* In₂C₃N₆ (#167): PET-MAD-S 1.6 (machine-learned potential) formation enthalpy -0.10 eV/atom